Calculated properties

DFT-r2SCAN run on tetragonal La₂HgS₄ (I4̄2d, No. 122) finished: formation energy = -1.78 eV per atom
r2SCANh run on monoclinic In₂Sn₃S₇ (P2₁/m, No. 11) finished: formation energy = -0.56 eV per atom
DFT-r2SCAN run on L1₂-ordered Pt₃Ag finished: formation energy = 0.00 eV per atom
r2SCAN+U run on monoclinic W₁₇O₄₇ (P2/m, No. 10) finished: formation energy = -2.18 eV per atom
r2SCAN+rVV10 run on orthorhombic Ho₃AlS₆ (Cmc2₁, No. 36) finished: formation energy = -2.15 eV per atom
DFT-r2SCAN run on rhombohedral PrAgAl₂ (R3̄m, No. 166) finished: formation energy = -0.45 eV per atom
DFT-r2SCAN run on tetragonal CaAg₂O₄ (I4₁/a, No. 88) finished: formation energy = -1.11 eV per atom
DFT-r2SCAN run on In3HfO6 (R-3) finished: formation energy = -2.20 eV per atom